B3LYP-D4/C-PCM predicts that the first transition state in the aqueous oxidation of the Ge-Si bond of Ge(SiH3)2(OH)-SiH3 (a cluster model of SiGe) by H2O2 with HCl (3 further explicit waters, etchant at 1 mol/L, its parts already together, multistep oxidation; at this point: Si-O forms and H transfer) has an internuclear distance of the scissile Ge–Si bond to the leaving group of 2.401 Å and a magnitude of the imaginary frequency ν‡ of 46 1/cm. r²SCAN+rVV10 gives the etch step (*O)2SiF2 + NF3(g) → (*O)SiF3 + *ONF2 (NF3 breaking the Si-O back bond) on SiO<sub>2</sub> (amorphous, F coverage 4.1 nm⁻²) (at the silicon atom that originally has 1.56 and 1.58 Å Si-F bonds and 1.60 and 1.61 Å Si-O bonds, losing the 1.61 Å bond, 1.45 nm² per cell) (remark: one edge is a state of the slab's back; one patch of a glass that a learned potential made; one site of one small amorphous model; the surface is metastable, as it has a lower form) a calculated electronic gap of the starting thin slab model, counting surface states of 6.49 eV, a calculated band gap of the thin slab at the transition state, including surface states of 0.19 eV and a calculated thin-slab band gap including surface states with the products adsorbed of 6.02 eV. LAK on r²SCAN geometries gives an O atom (bonded to 1 Ga and 2 Zn; 3.38 Å from the defect) at interstitial H (charge -1; as H on metal; nearest metals Zn at 1.6 Å, Zn at 1.7 Å, Zn at 2.5 Å, Zn at 3.0 Å and Ga at 3.0 Å) in amorphous gallium-zinc oxide (1:5 Ga:Zn) (remark: such values missed their lab check; a learned potential made the glass; usually not the lowest form at this charge; includes a lasting rearrangement of the glass) a ¹⁷O NMR quadrupolar coupling parameter C_Q of 3.91 MHz. DFT (PBEsol) gives silver segregated at the Mo(110)∥Si-terminated 3C-SiC(111) coincidence interface (one solute per 0.84 nm² of interface, lattice-matched at 6:5 surface cells with a 19.5° twist, mismatch strain of 2.3% and 0.2% taken up by SiC) (remark: the same calculation in r2SCAN missed its lab check; an idealized interface, with no sites tried inside the SiC; includes a transfer of charge that parted faces wouldn't have) a Rice-Wang change in cleavage work per impurity atom (negative when embrittling), impurity left on the SiC side of the cleaved interface of -1.18 eV. PBEsol on HSE06 geometries predicts that the Al-Al pair (Al<sub>Y</sub>–Al<sub>Y</sub>) in cubic yttrium sesquioxide (Ia-3) (charge -1, spin 1/2, on the Y site with 6 O at a mean 2.28 Å and the Y site with 6 O at a mean 2.28 Å, about C1 symmetry, nucleus: Al with 4 O at 1.81 to 1.89 Å, part of the defect, 6.27 Å from the atom with the most spin) has a ²⁷Al nuclear quadrupole coupling constant (NQCC) of -5.89 MHz and a local spin population from Voronoi analysis of 0.000 electrons. r²SCAN+rVV10//rev-vdW-DF2 predicts that Pt(cyclo[CH2CH2CHCHCH2CHCHCH]) adsorbed on Pt(111) (remark: the same calculation in rev-vdW-DF2 missed its lab check) has a formation energy relative to Pt(s), CH<sub>4</sub>(g) and H<sub>2</sub>(g) of 7.36 eV. HSE06 hybrid DFT gives a Gd dopant on an Al site (Gd<sub>Al</sub>) in zinc-blende aluminum monophosphide (F-43m) a nearest-neighbour Gd–P distance, charge state +2 of 2.73 Å, a displacement of Gd from the lattice site in charge state +2 of 0.94 Å, a nearest-neighbour Gd–P distance, charge state +1 of 2.66 Å, a displacement of Gd from the lattice site in charge state +1 of 0.61 Å, a nearest-neighbour Gd–P distance, charge state 0 of 2.62 Å and a displacement of Gd from the lattice site in charge state 0 of 0.18 Å. r2SCAN meta-GGA gives one impact of a neutral 50 eV Ne atom on fluorinated monoclinic HfO2(-111), with 18.3 F per nm² (incident along the normal, on a line that passes 1.14 Å from F 1.0 Å above the top and 1.30 Å from Hf 0.5 Å below the top, slab at 0 K, at the moment of the greatest force on the projectile) (remark: not checked against measurements; one trajectory, not a mean) a potential energy V (zero for the slab at rest with the projectile far away) of 23.06 eV. r²SCAN+rVV10 gives Y/Cl co-substituted polar orthorhombic ZrO<sub>2</sub>, Y at 6.25% of the cation sublattice and Cl at 3.12% of the anion sublattice (σ = 0, Zr<sub>30</sub>Y<sub>2</sub>O<sub>62</sub>Cl<sub>2</sub> SQS (one configuration), homogeneous P reversal through Pbcm, O anions traversing the metal planes) a mean anion displacement between the two polarization states, relative to the cations of 0.675 Å and an effective charge of an anion over its travel of -2.00 e. RPBE ΔSCF on r²SCAN+rVV10 geometries predicts that a C atom (in C8H24N4Ta; bonded to 3 H and N; one of 8 alike) of the adsorbed product of the step Ta(NMe2)5 → Ta(NMe2)4* + NMe2* on clean Cu(111) (at a coverage of 1.14/nm²) (remark: not checked against measurements; the product may have lower forms; the hole is probably overscreened in this small cell) has a C 1s XPS chemical shift vs. C bonded to 3 H and N in gas-phase Ta[N(CH3)2]5 (adsorbate-free surface work function added) of 0.25 eV. LAK on r²SCAN geometries gives an O atom (bonded to 3 In and 1 Ga; 2.78 Å from the defect) at interstitial H (charge -1; as a hydroxyl; nearest metals Ga at 2.4 Å, In at 2.5 Å, In at 2.7 Å, In at 2.7 Å and In at 2.8 Å) in amorphous indium-gallium oxide (2:1 In:Ga) (remark: such values missed their lab check; a learned potential made the glass; metals trap two of the electrons, and in HSE06 such forms are almost never as stable as charge +1; the sign means little, as η is near 1) a ¹⁷O NMR quadrupolar coupling parameter C_Q of 2.09 MHz. DD-PBE0 gives interstitial H in amorphous In-W-O with an In/W atomic ratio of 14/1 (mean over samples) (remark: a learned potential made the glass; not checked against measurements; single trapped electrons weren't searched, and may be lower in hybrids) a (+1/-1) CTL below the CBM (minimum-energy site for each charge, hydridic H only at -1) of -0.92 eV.